First-principles data

Compound  Space group  Functional  Result
B4 H16 Li1 Y1  P-42m  r2SCAN+rVV10  hole eff. mass (ab plane) 2.3 mₑ; m*$_h$,∥c 2.2 mₑ
Np3 S8 Sn1 Tl2  R3m  r2SCAN+rVV10  hole eff. mass (ab plane) 2.5 mₑ; m*$_h$,∥c 0.61 mₑ
Bi2 Ca1 O5  Pbca  r²SCAN  m*$_h$,a 4.3 mₑ; m*$_h$,∥c 13 mₑ; hole effective mass along the b axis 14 mₑ
Au2 O16 S4 Zn1  Fdd2  r²SCAN  m*$_h$,a 8.5 mₑ; m*$_h$,∥c 15 mₑ; hole effective mass along the b axis 30 mₑ